1. amorphous In-Ga-Zn oxide (In:Ga:Zn = 1:1:4), O atom (bonded to 3 In and 1 Zn; 3.60 Å from the defect) at interstitial H (charge -1; as a hydroxyl; nearest metals Zn at 2.2 Å, Zn at 2.7 Å, In at 2.7 Å, Zn at 2.7 Å and Zn at 2.8 Å): DFT-r2SCAN (remark: not checked against measurements; a learned potential made the glass; it may ionize in a larger cell; metals trap two of the electrons, and in HSE06 such forms are almost never as stable as charge +1; without the cell's charged background, about 0.2 eV higher per unit of positive charge; with the core hole its sign may differ) initial-state chemical shift of the O 1s binding energy from its mean in the defect-free film -0.02 eV, O 1s binding energy shift without final-state effects, relative to the same atom in the absence of the defect 0.11 eV
2. amorphous indium gallium zinc oxide with an atomic ratio of In:Ga:Zn = 4:2:3, O atom (bonded to 1 In, 1 Ga and 2 Zn; 2.50 Å from the defect) at interstitial H (charge -1; as a hydroxyl; nearest metals In at 2.3 Å, Zn at 2.5 Å, In at 2.6 Å, Zn at 2.8 Å and In at 2.9 Å): DFT-r2SCAN (remark: not checked against measurements; a learned potential made the glass; metals trap two of the electrons, and in HSE06 such forms are almost never as stable as charge +1; includes a lasting rearrangement of the glass; without the cell's charged background, about 0.2 eV higher per unit of positive charge; with the core hole its sign may differ) initial-state chemical shift of the O 1s binding energy from its mean in the defect-free film 0.76 eV, O 1s binding energy shift without final-state effects, relative to the same atom in the absence of the defect 0.28 eV
3. InGaZnO4 (amorphous, quench rate = 270 K/ps), O atom (bonded to 1 In, 1 Ga and 2 Zn; 3.64 Å from the defect) at interstitial H (charge +1; as a hydroxyl; nearest metals Ga at 2.4 Å, In at 2.6 Å, In at 2.8 Å, Zn at 2.9 Å and Ga at 3.1 Å): DFT-r2SCAN (remark: not checked against measurements; a learned potential made the glass; without the cell's charged background, about 0.2 eV higher per unit of positive charge; with the core hole its sign may differ) initial-state chemical shift of the O 1s binding energy from its mean in the defect-free film 0.13 eV, O 1s binding energy shift without final-state effects, relative to the same atom in the absence of the defect 0.17 eV
4. amorphous indium gallium zinc oxide with an atomic ratio of In:Ga:Zn = 10:1:1, O atom (bonded to 4 In; 3.16 Å from the defect) at an O vacancy holding two H (charge +2; as one H on metal and a hydroxyl; the missing O was bonded to 3 In and 1 Zn; nearest metals In at 1.9 Å, In at 2.3 Å, Zn at 2.6 Å, In at 2.8 Å and In at 3.4 Å): DFT-r2SCAN (remark: not checked against measurements; a learned potential made the glass; without the cell's charged background, about 0.2 eV higher per unit of positive charge; with the core hole its sign may differ) initial-state chemical shift of the O 1s binding energy from its mean in the defect-free film -0.04 eV, O 1s binding energy shift without final-state effects, relative to the same atom in the absence of the defect -0.18 eV